α-cristobalite SiO2(101) surface with 4.9 single silanol groups per nm², band of the Ru-C stretch of CH bonded to two C and Ru (2 modes per cell) at the reacting site before the step O-Ru(EtCp)* + N2H4 → O-Ru(NHNH2)* + EtCpH (earlier: Ru(EtCp)(dmpd) binds at O-H and loses dmpd as Hdmpd; dmpd = 2,4-dimethylpentadienyl), 1.6 nm² cell; PBEsol (remark: not checked against measurements; another conformer than in r2SCAN+rVV10; less sure, as it couples to atoms that were held); IR intensity per cell with the field normal to the surface 5.6 km/mol
otherwise H-terminated Si(110), band of the umbrella of SiH3 bonded to Si (one mode per cell) at the reacting site after the step Si2H6(g) → Si2H5* + H* (at two bonded surface atoms (bare Si and bare Ge)), 1.3 nm² cell; rev-vdW-DF2 (remark: not checked against measurements; the product may have lower forms); IR intensity per cell with the field normal to the surface 28 km/mol
β-Si3N4(10-10) with surface densities of 4.5 nm⁻² for NH2 and 4.5 nm⁻² for NH, band of the wag of NH2 bonded to Si (one mode per cell) at the reacting site after the step N-H* + SiMe3(NMe2) → N-SiMe3* + HNMe2, 1.3 nm² cell; PBEsol (remark: not checked against measurements; the product may have lower forms; less sure, as it couples to atoms that were held); IR intensity per cell with the field normal to the surface 31 km/mol
amorphous InGaZnO4 with 6.9 OH/nm², band of the antisymmetric C-H stretch of CH3 bonded to Si (the lower in wavenumber of 2 such; one mode per cell) at the reacting site after the step O-H* + O-SiMe2(NMe2)* → (O)2SiMe2* + HNMe2 (earlier: SiMe2(NMe2)2 binds at O-H and loses NMe2 as HNMe2), 1.2 nm² cell; r²SCAN+rVV10 (remark: not checked against measurements; one small patch, and a learned potential made the glass; the product may have lower forms); IR intensity per cell with the field normal to the surface 4.0 km/mol